{"compound": "a free-standing (111) film of 5 cation layers cut from rhombohedral (R3) HfO2", "system": "indexed on a 5.1 × 5.1 × 5.1 Å cell, in-plane lattice relaxed, with areas as cut, bare, faces named by its polarization as cut", "method": "LDA on r²SCAN+rVV10 geometries", "remark": "not checked against measurements", "ΔE_bulk of the parent phase relative to the m-phase (P21/c) [meV per cation]": 182.9}
{"compound": "isolated slab with 8 metal-atom layers built from bulk P42/nmc Hf0.5Zr0.5O2 in the (112) orientation", "system": "indexed with a = 3.6 Å, b = 3.6 Å, c = 5.2 Å, Hf and Zr on alternating planes, each surface with 1 × (2 Cl in place of one O) per 37 Å²", "method": "PBEsol on r²SCAN+rVV10 geometries", "remark": "not checked against measurements", "ΔE_bulk of the parent phase relative to the m-phase (P21/c) [meV per cation]": 106.6}
{"compound": "free-standing (001) slab of antipolar orthorhombic (Pbca) ZrO2 with 2 cation layers", "system": "Miller indices referred to a 10.1 × 5.3 × 5.1 Å cell, clean surface", "method": "HSE06 on r²SCAN+rVV10 geometries", "remark": "not checked against measurements", "ΔE_bulk of the parent phase relative to the m-phase (P21/c) [meV per cation]": 55.1}